Computed values

When an O atom (bonded to 1 Ga and 2 Zn at 1.82 to 1.95 Å) in amorphous mixed oxide of indium, gallium and zinc in the atomic proportions 5:1:6 (defect-free, quenched sample 2) is calculated with r2SCAN meta-GGA (remark: such values missed their lab check; a learned potential made the glass), the ¹⁷O quadrupole coupling constant (C_Q) is 4.01 MHz and the EFG asymmetry parameter η is 0.59.